Calculated properties

[r2SCAN] Rb3ScAs2 (Ibam, no. 72): formation energy = -0.85 eV/atom
[r2SCAN] Ag3Ta4S8 (P63mc, no. 186): formation energy = -0.95 eV/atom
[r2SCAN] GdPaO4 (R-3m, no. 166): energy above competing phases = -176 meV/atom
[r2SCAN] Mn15FeV4N20 (P4/m): net magnetic moment = 0.20 μB/atom